Simulation summary

crystal & space group & case & theory & result \\
\hline
rubidium manganese iron fluoride Rb$_{16}$MnFe$_{15}$F$_{48}$ & Fmmm, No. 69 & - & r²SCAN+U & cell volume per atom 15 Å³/atom \\
copper gallium aluminum sulfide Cu$_2$GaAlS$_4$ & I$\bar{4}$, No. 82 & - & r2SCAN meta-GGA & cell volume per atom 18 Å³/atom \\
niobium sulfide Nb$_3$S$_4$ & P6$_3$/m, No. 176 & - & r²SCAN+rVV10 & crystal density 5.01 g/cc; formation energy ΔE$_{cp}$ relative to the most competing phases -10 meV per atom; crystal binding energy relative to isolated atoms 5.97 eV atom⁻¹; density of states at the Fermi energy 0.46 per eV per atom \\
Ca12IrV7O32 & P1 & - & r2SCAN meta-GGA & incompressibility 83 GPa \\
Ba-Pt-In compound BaPt$_2$In$_3$ & C2/m, No. 12 & - & r2SCAN meta-GGA & ΔH$_f$ -0.7 eV atom⁻¹ \\
Pa-Pt compound PaPt$_3$ & P6$_3$/mmc, No. 194 & - & r2SCAN meta-GGA & ΔH$_f$ -1.1 eV atom⁻¹ \\
BaAg6Ga2 & P4/mmm & - & r2SCAN meta-GGA & net magnetic moment μ 0.0 Bohr magnetons per atom \\
zinc manganese palladium oxide Zn$_2$MnPd$_2$O$_8$ & C2/m, No. 12 & - & r²SCAN+U & cell volume per atom 11 Å³/atom \\
Ca-Mg compound CaMg$_{12}$ & I4/mmm, No. 139 & - & r2SCAN meta-GGA & formation energy E$_f$ of the most favorable swap defect between two different elements 1.45 eV \\
hafnium titanium oxide Hf$_2$TiO$_6$ & P4$_2$/mnm, No. 136 & - & r²SCAN+rVV10 & G 111 GPa; elastic modulus 288 GPa \\
Li2Mn5Si5O16 & P1 & - & r²SCAN+U & cell volume per atom 13 Å³/atom \\
AlTaO$_4$ (aluminum tantalate) & I4$_1$md, No. 109 & neutral oxygen vacancy defect & r²SCAN with the RPA's correction & RPA-corrected E$_f$(V_O) 6.95 eV \\
yttrium tin selenide Y$_5$SnSe$_4$ & I4/m, No. 87 & - & r²SCAN+rVV10 & crystal density 5.85 g/cc; formation energy ΔE$_{cp}$ relative to the most competing phases 2 meV per atom; crystal binding energy relative to isolated atoms 5.44 eV atom⁻¹; density of states at the Fermi energy 0.39 per eV per atom \\
Gd$_2$SCl$_4$ & C2/c, No. 15 & - & r²SCAN+U ΔSCF, scaled to measurement & predicted lowest Ce³⁺ 4f → 5d excitation energy 3.38 eV \\
Ag$_2$MgGeSe$_4$ & I$\bar{4}$, No. 82 & start: HSE06 & G0W0@HSE06 & minimum direct energy gap E$_g$ from HSE06-based G₀W₀ 1.98 eV; E$_g$^dir − E$_g$ (HSE06+G0W0) 0.00 eV \\
C$_6$O$_2$F$_4$ (fluoranil) & P2$_1$/c, No. 14 & phosphorus incorporated on the oxygen sublattice & the study of a defect (r²SCAN+rVV10, against HSE06's band edges) & defect formation energy at mid-gap under the most favorable growth conditions 5.85 eV \\
Ag2Al2Se3S & C2 & Be on Al's site & the study of a defect (r²SCAN, against HSE06's band edges) & formation energy of the dopant with the Fermi level at midgap 0.38 eV \\
Mo-Be compound MoBe & Cmcm, No. 63 & (010)-oriented surface & r2SCAN meta-GGA & work function Φ 5.0 eV \\
strontium calcium cadmium oxide SrCa$_2$CdO$_4$ & R$\bar{3}$m, No. 166 & - & r2SCAN meta-GGA & crystal density 4.98 g/cc; formation energy ΔE$_{cp}$ relative to the most competing phases 25 meV per atom; crystal binding energy relative to isolated atoms 4.95 eV atom⁻¹ \\
wurtzite AlN & P63mc & interstitial N & r2SCAN meta-GGA & binding energy of an extra nitrogen atom to the host lattice -4.82 eV; volume occupied by a single inserted N atom 10.7 Å^3; ΔM$_{tot}$ of the cell on adding one N atom 1 Bohr magnetons \\
cerium nickel rhodium boride Ce$_2$Ni$_2$Rh$_4$B & I4/mmm, No. 139 & (101)-oriented surface & the study of adsorption in HSE06+D4 (starting from r²SCAN's structures) & adsorption energy ΔE_O calculated with HSE06+D4 -0.85 eV; adsorption energy ΔE_N calculated with HSE06+D4 -0.09 eV; HSE06-D4 adsorption energy of N relative to that of O 0.76 eV \\
CaMg4Zn2 & Cmmm & - & r²SCAN+rVV10 & cell volume per atom 22 Å³/atom \\
cadmium zinc oxide CdZn$_4$O$_5$ & I$\bar{4}$m2, No. 119 & (118)-oriented surface & r2SCAN meta-GGA & surface energy per unit area 1.2 J/m^2 \\
MnWN2 & Pbcm & - & r2SCAN meta-GGA & net magnetic moment μ 0.0 Bohr magnetons per atom \\